Simulation summary

Task: estimate the r2SCAN meta-GGA result for Cu substituting for Au (next to 10 Au and 2 Sn) in Au5Sn (R32) (1 in 20).
Answer: density of states within about 0.4 eV of the Fermi energy 0.279 states/eV per atom

Q: What does DFT (PBEsol) give for CrLa2CaO6 (#148)?
A: The density of states within about 0.4 eV of the Fermi energy is 0.368 states/eV per atom, the spin polarization around the Fermi energy is 100 % and the maximum local spin moment is 1.693 μB.

Task: estimate the r²SCAN+D3(BJ) result for HfLi2Cl6 (#148).
Answer: hole eff. mass (directional harmonic avg.) 1.454 m0

Q: What does SCAN+rVV10 give for a sheet of MoVS4 (Cm) (1 layer)?
A: The energy of cleavage is 0.36 J m-2.